Q: What does DFT (PBEsol) give for Cu2PtMn (P4/mmm, #123)?
A: The calculated density is 12.12 g cm⁻³, the average nearest-neighbour interatomic distance is 2.631 Å, the lattice constant a is 3.733 Å, the lattice constant c is 3.708 Å and the mean distance between the copper site and the 12 closest atoms is 2.634 Å.

As measured, FeLaSi (P4/nmm) has a = 4.062, c = 7.179 Å (PbFCl type).
Task: estimate the DFT (PBEsol) result for FeLaSi (P4/nmm, #129).
Answer: calculated density 6.435 g cm⁻³, average nearest-neighbour interatomic distance 2.531 Å, lattice constant a 4.050 Å, lattice constant c 7.012 Å and mean distance between the iron site and the 4 closest atoms 2.305 Å

Task: estimate the r2SCAN meta-GGA result for ScBiTe3 (R3m, #160).
Answer: calculated density 6.383 g cm⁻³, average nearest-neighbour interatomic distance 2.982 Å, lattice constant a 4.275 Å, lattice constant c 31.39 Å and mean distance between the scandium site and the 6 closest atoms 3.019 Å

Q: What does DFT (PBEsol) give for YTeF (P4/nmm, #129)?
A: The calculated density is 6.559 g cm⁻³, the average nearest-neighbour interatomic distance is 2.679 Å, the lattice constant a is 4.008 Å, the lattice constant c is 7.423 Å and the mean distance between the yttrium site and the 4 closest atoms is 2.476 Å.

Task: estimate the DFT (PBEsol) result for MnNi5Ga2 (I4/mmm) (remark: not the ground state).
Answer: calculated density 8.868 g cm⁻³, average nearest-neighbour interatomic distance 2.438 Å, lattice constant a 4.096 Å, lattice constant c 10.89 Å and average distance from the Ni site to its first coordination shell 2.602 Å

Q: What does r2SCAN meta-GGA give for Sc3Pd (Cmcm)?
A: The calculated density is 4.585 g cm⁻³, the average nearest-neighbour interatomic distance is 2.771 Å, the lattice constant a is 3.498 Å, the unit-cell parameter b is 11.61 Å, the lattice constant c is 8.607 Å and the mean distance between the palladium site and the 6 closest atoms is 2.780 Å.

Task: estimate the r2SCAN meta-GGA result for SnNi2AuIn2 (Cmmm).
Answer: calculated density 9.773 g cm⁻³, average nearest-neighbour interatomic distance 2.648 Å, lattice constant a 5.733 Å, unit-cell parameter b 8.832 Å, lattice constant c 4.448 Å and mean distance between the tin site and the 10 closest atoms 3.004 Å

In the lab, O (solid) shows a density of 1.568 g/cm³ (0 K).
Task: estimate the rev-vdW-DF2 result for O (Cmcm).
Answer: calculated density 2.185 g cm⁻³, average nearest-neighbour interatomic distance 1.232 Å, lattice constant a 4.078 Å, unit-cell parameter b 7.848 Å, lattice constant c 3.039 Å and average distance from the O site to its first coordination shell 1.232 Å

Q: What does r2SCAN meta-GGA give for LaIr2In2 (I4/mmm)?
A: The calculated density is 11.26 g cm⁻³, the average nearest-neighbour interatomic distance is 2.796 Å, the lattice constant a is 4.549 Å, the lattice constant c is 10.73 Å and the mean distance between the indium site and the 5 closest atoms is 2.649 Å.

Experiment gives LiYO2 (phase not stated) a density of 4.12 g/cm³.
Task: estimate the DFT (PBEsol) result for LiYO2 (P6_3/mmc, #194).
Answer: calculated density 3.581 g cm⁻³, average nearest-neighbour interatomic distance 1.902 Å, lattice constant a 3.451 Å, lattice constant c 11.50 Å and mean distance between the lithium site and the 2 closest atoms 1.777 Å

Task: estimate the r2SCAN+rVV10 result for CoOBr (Pmmn, #59).
Answer: calculated density 5.568 g cm⁻³, average nearest-neighbour interatomic distance 2.040 Å, lattice constant a 3.131 Å, unit-cell parameter b 3.710 Å, lattice constant c 7.950 Å and mean distance between the cobalt site and the 4 closest atoms 1.937 Å

Task: estimate the r2SCAN meta-GGA result for TaVNi4 (Pmmn).
Answer: calculated density 10.67 g cm⁻³, average nearest-neighbour interatomic distance 2.476 Å, lattice constant a 3.110 Å, unit-cell parameter b 7.720 Å, lattice constant c 6.052 Å and mean distance between the tantalum site and the 12 closest atoms 2.647 Å

Q: What does r2SCAN+D3(BJ) give for Pt2SnS3Se3 (P3m1, #156)?
A: The calculated density is 7.295 g cm⁻³, the average nearest-neighbour interatomic distance is 2.509 Å, the lattice constant a is 3.664 Å, the lattice constant c is 16.49 Å and the mean distance between the tin site and the 6 closest atoms is 2.667 Å.

Q: What does r2SCAN meta-GGA give for Ni10Au2In3Bi (Pmmm)?
A: The calculated density is 11.48 g cm⁻³, the average nearest-neighbour interatomic distance is 2.652 Å, the lattice constant a is 5.487 Å, the unit-cell parameter b is 5.593 Å, the lattice constant c is 7.235 Å and the mean distance between the nickel site and the 12 closest atoms is 2.701 Å.

Task: estimate the r2SCAN meta-GGA result for SnCuAg2 (P4/mmm, #123).
Answer: calculated density 9.548 g cm⁻³, average nearest-neighbour interatomic distance 2.849 Å, lattice constant a 4.029 Å, lattice constant c 4.263 Å and mean distance between the silver site and the 12 closest atoms 2.905 Å

Q: What does r2SCAN meta-GGA give for Li4PbP2 (R-3m)?
A: The calculated density is 3.691 g cm⁻³, the average nearest-neighbour interatomic distance is 2.532 Å, the lattice constant a is 4.231 Å, the lattice constant c is 25.85 Å and the mean distance between the lead site and the 2 closest atoms is 2.671 Å.